Simulation summary

Pd2Mo(100) slab (Cmcm), thickness t = 8.2 Å
functional: r²SCAN+SOC
remark: doubtful: it includes the strain energy of another functional's geometry
surface energy γ: 2.36 J m⁻²

GaIn2Sc2N5(010) slab (Immm), thickness t = 6.8 Å
functional: r2SCAN
surface energy γ: 1.05 J m⁻²